Calculated properties

Ta2Mo3B4 [Immm] by GGA-PBE -> ΔH_f -0.58 eV atom⁻¹
3C-aluminum nitride by r²SCAN -> ΔH_f -1.61 eV atom⁻¹ [measured: AlN (wurtzite, P63mc): formation enthalpy = -318.4 kJ/mol (300 K)]
NiPS [P2_1/c] by r²SCAN -> ΔH_f -0.43 eV atom⁻¹
LuYMn4 [F-43m] by r²SCAN -> ΔH_f -0.10 eV atom⁻¹